Calculated properties

monoclinic Cu2SiS3 [Cc, monoclinic]; a fit to the RPA's screening (on r2SCAN's bands); inverse screening length μ: 1.31 Å⁻¹
Ag2GeSeS2 [Cmc21, orthorhombic]; a fit to the RPA's screening (on r2SCAN's bands); inverse screening length μ: 1.23 Å⁻¹
SrAlSiH [P3m1, trigonal]; a fit to the RPA's screening (on r2SCAN's bands); inverse screening length μ: 1.19 Å⁻¹
Mg2NbN3 [C2/c, monoclinic]; a fit to the RPA's screening (on r2SCAN's bands); inverse screening length μ: 1.35 Å⁻¹
MgSiO3 [Pbca, orthorhombic]; a fit to the RPA's screening (on r2SCAN's bands); inverse screening length μ: 1.43 Å⁻¹
TlPO3 [P-421c, tetragonal]; a fit to the RPA's screening (on r2SCAN's bands); inverse screening length μ: 1.28 Å⁻¹
cubic ZrO2 [Fm-3m, cubic]; a fit to the RPA's screening (on r2SCAN's bands); inverse screening length μ: 1.50 Å⁻¹
SrAg2Se2 [P-3m1, trigonal]; a fit to the RPA's screening (on r2SCAN's bands); inverse screening length μ: 1.27 Å⁻¹
MgIn2S4 [Fd-3m, cubic]; a fit to the RPA's screening (on r2SCAN's bands); inverse screening length μ: 1.25 Å⁻¹
AgC2O2 [P21/c, monoclinic]; a fit to the RPA's screening (on r2SCAN's bands); inverse screening length μ: 1.38 Å⁻¹
α-Mg2V2O7; a fit to the RPA's screening (on r2SCAN's bands); inverse screening length μ: 1.37 Å⁻¹
MgHgO2 [R-3m]; a fit to the RPA's screening (on r2SCAN's bands); inverse screening length μ: 1.35 Å⁻¹
La2CuS4 [P21/c]; a fit to the RPA's screening (on r2SCAN's bands); inverse screening length μ: 1.31 Å⁻¹
Al2GeTe [I-42d, tetragonal]; a fit to the RPA's screening (on r2SCAN's bands); inverse screening length μ: 1.14 Å⁻¹
Na4BaTi2Si10B2O30 [P-1, triclinic]; a fit to the RPA's screening (on r2SCAN's bands); inverse screening length μ: 1.36 Å⁻¹
Ca4V2O9 [P-3c1]; a fit to the RPA's screening (on r2SCAN's bands); inverse screening length μ: 1.40 Å⁻¹